Computed values

formula & case & lab value & method & remark & result \\
\hline
P63/mcm Ti5Si3(0001) on P63/mmc LiO(10-10) & - & - & r²SCAN+rVV10 & this method failed a lab check: work of separation & ideal work of separation 6.20 J/m² \\
P63/mmc C(0001) on P63/m Si3N4(10-10) & - & the interface of C with Si3N4: valence band offset 2.7 eV (C's edge is the higher, film, C is epitaxial graphene on 6H-SiC, XPS) & r²SCAN+rVV10 with HSE06 band edges & this method failed a lab check: a barrier's change between two metals on one substrate & barrier height Φ_Bn 3.49 eV; barrier height Φ_Bp 2.31 eV \\
tetragonal double perovskite Sr2GaSbO6 & partner: Pt(111) & - & r2SCAN meta-GGA & - & adhesion work on the Pt(111) surface (r2SCAN meta-GGA) 1.11 J/m²; W_ad/W_coh with Pt(111) (r2SCAN) 0.33; r2SCAN interface energy with Pt(111) 1.98 J/m² \\
Y3Pt on an a-HfO2 substrate & - & - & r²SCAN with HSE06 band edges & a learned potential made the glass; doubtful & barrier height Φ_Bp 4.59 eV \\
L12 Cu3Al & - & - & r2SCAN meta-GGA & - & D_calc 7.48 g/cm^3; E_compound − E_competing phases 11 meV per atom; cohesive energy (E_coh) 4.01 eV/atom; DOS at E_F 0.28 per eV per atom \\
KTaO3(110)/LaGaO3(100) junction & - & - & r²SCAN+rVV10 with HSE06 band edges & - & valence-band offset (KTaO3 minus LaGaO3) -0.0730 eV; conduction-band offset (KTaO3 minus LaGaO3) -2.15 eV \\
Pm-3m TiRu(100) on Pm-3m BaZrO3(100) & - & - & r²SCAN+rVV10 & - & minimum interfacial distance 2.12 angstrom; interface dipole potential step ΔV 0.385 eV \\
P63/mmc Mg(0001) on Pm-3m KTaO3(110) & - & - & r²SCAN+rVV10 with HSE06 band edges & this method failed a lab check: a barrier's change between two metals on one substrate & barrier height Φ_Bn -0.241 eV; barrier height Φ_Bp 3.67 eV \\